{"formula": "Ra2IrO5", "sg": "Pnma", "xc": "r2SCAN+rVV10", "volume per atom [Å³/atom]": 15.7}
{"formula": "PtSnTe", "sg": "P213", "xc": "HSE06", "volume per atom [Å³/atom]": 23.0}